Simulation summary

At the DFT (r2SCAN) level, NbMo2CrN2 (space group P4mm) (remark: doubtful) shows a magnetization M of 0.36 μ_B/atom.
At the DFT (r2SCAN) level, La2AgAuSn4 (space group Amm2) shows a density of states within about 0.2 eV of the Fermi energy of 0.364 states/eV per atom.
According to AM05, LiYRhSb (space group F-43m) has a c44 of 69.45 GPa, a νH of 0.273, an aggregate compressional wave velocity VP of 4.912 km s⁻¹, a speed of sound (shear waves, polycrystal) of 2.745 km s⁻¹ and a θD^el of 349.2 K.
According to r²SCAN+D3(BJ), C14H14B2N2O12Pt (space group P-1) (at 6 GPa) has a volumetric change of -17.25 %.
At the DFT-PBEsol level, LaCsSeTe (space group R3m) shows a ΔHf of -1.62 eV/atom.
At the DFT-PBEsol level, CuGa4AlTe8 (space group P-42m) shows a ΔHf of -0.28 eV/atom.
At the DFT (LDA) level, TlSbTe2 (space group R-3m) (at 4.5 GPa) shows a calculated electronic band gap of 0.00 eV.
According to hybrid DFT (HSE06), Ca2NiO4 (space group I4/mmm) (no spin) has a calculated electronic band gap of 0.00 eV.